DFT results

With PBEsol, we obtain for SnSi3C2Ge2 (Cm) (+1% uniaxial strain along [001]) an average DOS within approximately ±0.2 eV of the Fermi level of 0.115 states/eV per atom, a strain energy per atom of 0.851 meV/atom and a σ$_{uniaxial}$ (tensile > 0) of 1.688 GPa. Calculations on rhombohedral Fe$_4$Pt (R$\bar{3}$m) with PBEsol yield an average DOS within approximately ±0.2 eV of the Fermi level of 0.752 states/eV per atom, an electron spin polarization in an energy window around E$_F$ of -52.89 % and a maximum spin magnetic moment on a single atom of 2.737 μ_B. With PBEsol, we obtain for cubic HfZr$_3$C$_4$ (Pm$\bar{3}$m) (-2.4% biaxial strain in the (110) plane) an average DOS within approximately ±0.2 eV of the Fermi level of 0.146 states/eV per atom, a strain energy per atom of 25.10 meV/atom and a mean biaxial stress (tension positive) of -13.76 GPa. With PBEsol, we obtain for rhombohedral Hf$_2$Ta$_2$NbC$_5$ (R$\bar{3}$m) (+2% biaxial strain in the (0001) plane, other dimensions held) an average DOS within approximately ±0.2 eV of the Fermi level of 0.269 states/eV per atom, a strain energy per atom of 19.30 meV/atom and a mean biaxial stress (tension positive) of 13.27 GPa.